Formula, Symmetry, System, Method, Remark, Result
CaB2HfO6, "R-3c, No. 167", -, r2SCAN, without LO-TO splitting, highest-frequency Γ mode without LO–TO splitting 1253 cm-1
MnGa4, "Im-3m, No. 229", -, rSCAN, -, magnetic moment per atom 0.00 Bohr magnetons per atom
Mn3Co4Ge, "I4/mmm, No. 139", (100) in-plane biaxial strain of +0.8%, HSE06, -, density of states within about 0.2 eV of the Fermi energy 0.396 states/eV per atom; DOS spin polarization near EF -31.90 %; largest on-site spin moment 3.889 μ_B
ordered In0.4Al0.6N, "I-4m2, No. 119", -, PBEsol, -, lowest optical phonon frequency at Γ (imaginary shown as negative) 91.57 cm-1; average κL at 300 K 80.85 W m⁻¹ K⁻¹; lattice thermal conductivity perpendicular to the c axis at 300 K 101.1 W m⁻¹ K⁻¹; orientation-averaged phonon thermal conductivity at 300 K for isotopically pure material 81.47 W m⁻¹ K⁻¹
SrAgF4, "I4/mcm, No. 140", -, HSE06, -, ΔHf -2.53 eV atom⁻¹
ordered Cd0.5Hg0.25Mg0.25S0.25Se0.75, "Pm, No. 6", -, LDA, -, conduction-band effective mass 0.06 m_0
Au2CuSi, "P4/mmm, No. 123", -, PBEsol, -, elastic constant C13 138.4 GPa; elastic constant C33 221.0 GPa; elastic constant C44 30.23 GPa; free-carrier plasma energy averaged over all directions 7.218 eV; free-carrier plasma energy in the ab plane 7.285 eV; Drude ħω_p (c-axis component) 7.080 eV
Ba2Ag5BiS6, "C2/m, No. 12", -, HSE06, -, calculated band gap 2.05 eV